First-principles data

## Cr1 Fe1 Ir6 (Pmma, orthorhombic)
BEEF-vdW results
remark: not the ground state
magnetic moment per atom: 0.52 μ_B/atom